formula, symmetry, system, method, remark, result
Ru, Fm-3m, "stretched along [221], otherwise unconstrained", PBEsol, past the first instability in r2SCAN, true stress σ at a tensile strain of 17.5% 41.6 GPa
SiC, P6_3mc, "wurtzite, uniaxial tension along [0001], all other stress components relaxed", PBEsol, -, true stress σ at a tensile strain of 1% 5.26 GPa; true stress σ at a tensile strain of 2.5% 12.8 GPa; true stress σ at a tensile strain of 5% 24.2 GPa; true stress σ at a tensile strain of 7.5% 33.8 GPa; true stress σ at a tensile strain of 10% 41.2 GPa; true stress σ at a tensile strain of 12.5% 46.2 GPa